{"formula": "Rb3Y2(BO3)3", "sg": "Pna21", "xc": "r²SCAN shifted to the HSE06 gap", "refractive index at 589 nm (along a)": 1.68, "refractive index at 589 nm (along b)": 1.70, "refractive index at 589 nm (along c)": 1.67}